Computed values

| formula | symmetry | theory | remark | result |
|---|---|---|---|---|
| La2RuLi3 | R-3m | PBEsol | - | resistivity times mean free path, ρλ (along c) 17.76 10⁻¹⁶ Ω m² |
| Ti3In | I4/mmm, #139 | PBEsol | without LO-TO splitting | highest zone-center phonon 264 cm-1 |